Calculated properties

With RPBE//r2SCAN+rVV10, we obtain for the etch step (*O)3Si(NH2) + HF(g) → (*O)3SiF + NH3(g) (HF replacing NH2, with a neighbouring group of the surface as the proton's relay) on (101) face of α-cristobalite SiO2 carrying 4.9 NH2 per nm² (lateral cell size: 1.63 nm²) (remark: r2SCAN+rVV10 missed its lab check on barriers; the surface is metastable, as it has a lower form) an energy barrier from the adsorbed reactants to the transition state of 1.45 eV, an ETS (relative to separated reactants) of 1.02 eV and a reverse activation energy relative to the adsorbed products of 1.92 eV.